Calculated properties

Task: estimate the PBEsol on r²SCAN+rVV10 geometries result for a free-standing (010) film of 2 cation layers cut from polar orthorhombic (Pca21) ZrO2 (polar axis c, with 2 H2O taken up on each face per 27 Å² cell) (remark: the same calculation in r2SCAN+rVV10 missed its lab check).
Answer: specific surface energy (mean of both faces, relative to the crystal and free H2O at 0 K) -0.1 J m⁻²

Q: What does DFT (r2SCAN) give for an interstitial H2O (molecular or as 2 OH) in low-density amorphous InGaZnO4 (ρ = 4.75 g/cm³) (at a site beside a void where it rests at charge 0 as two hydroxyls, with O bonded to Zn at 2.08 Å, In at 2.22 Å, Zn at 2.23 Å, and O bonded to Zn at 2.01 Å, In at 2.36 Å, In at 2.37 Å, Fermi level at the conduction band minimum, against water vapour) (remark: a learned potential made the glass; not checked against measurements, and a related check on crystals missed; without dispersion; one site in one model)?
A: The energy required to form the defect in charge state 0 is -1.68 eV.

Q: What does DFT (PBEsol) give for randomly placed Pd vacancies in PdSi (Pnma) (6.2 per 100 lattice sites, or 12% of the Pd sites) (remark: a cell changed shape, which a film might not allow)?
A: The mass density is 7.19 g cm⁻³ and the ΔV/V0 vs. the defect-free crystal with equal site count (uncertainty ≥ 0.5 percentage points) is -3.7 %.

Q: What does r²SCAN+rVV10 give for a shorted SrIrO3(001)/BaTiO3(001)/SrIrO3(001) MFM stack (tetragonal P4mm ferroelectric, IrO2 electrode termination) (17 cation planes thick, ending in BaO, cubic perovskite SrIrO3 strained to fit the film, abrupt single-domain model, at the interface that the polarization points away from) (remark: not checked against measurements)?
A: The number of contacts per unit area between film Ba and electrode Ir atoms is 25.4 per nm², the smallest interatomic separation between film-side Ba and electrode-side Ir is 3.44 Å, the interatomic distance averaged over Ba(film)···Ir(electrode) contacts is 3.44 Å, the number of contacts per unit area between film Ba and electrode Sr atoms is 6.4 per nm², the smallest interatomic separation between film-side Ba and electrode-side Sr is 3.99 Å and the interatomic distance averaged over Ba(film)···Sr(electrode) contacts is 3.99 Å.

Task: estimate the r²SCAN+rVV10 result for the band of the symmetric C-H stretch of CH2 bonded to two C (mixed with the symmetric C-H stretch of CH2 bonded to C and Si; one mode per cell) at the reacting site after the step Si-H* + Si(nPr)Cl3 → Si-Si(nPr)Cl2* + HCl on (2×1)-reconstructed Si(100) surface with each dimer atom capped by a single H (1.2 nm² supercell) (remark: the product may have lower forms).
Answer: harmonic vibrational frequency 2985 cm⁻¹, anharmonic frequency (Morse estimate) 2855 cm⁻¹ and harmonic frequency with H replaced by D 2172 cm⁻¹

Task: estimate the r²SCAN-D4//ωB97X-D3(BJ) result for gaseous Ni(CH3N(CH3)CH2CH(CH2)O)(dmap) (dmap: 1-dimethylamino-2-propoxide).
Answer: energy of the quartet relative to the doublet 24.3 kJ/mol

Q: What does rev-vdW-DF2 give for the reaction 4/3 Al(N(CH3)2)3(g) + 1/2 [RhCl(PF3)2]2(g) → RhAl(s) + 1/3 AlCl3(g) + 2 PF3(g) + 4 CH3NCH2(g) + 2 H2(g) (remark: this method missed its lab check, putting depositions too far uphill)?
A: The electronic energy of reaction is 3.71 eV, the ΔG_rxn (200 °C, each gas at 1 bar) is -1.89 eV, the ΔG_rxn (300 °C, each gas at 1 bar) is -2.88 eV and the ΔG_rxn (400 °C, each gas at 1 bar) is -3.86 eV.

Task: estimate the scalar-relativistic LDA result for an isolated Ar⁰–As⁰ atom pair (b = 0 trajectory on the lowest electronic state found, as a function of relative translational energy) (remark: not checked against measurements).
Answer: distance of closest approach at 1 eV 2.376 Å, distance of closest approach at 3 eV 1.895 Å, distance of closest approach at 10 eV 1.573 Å, distance of closest approach at 30 eV 1.306 Å, distance of closest approach at 100 eV 1.015 Å and distance of closest approach at 300 eV 0.748 Å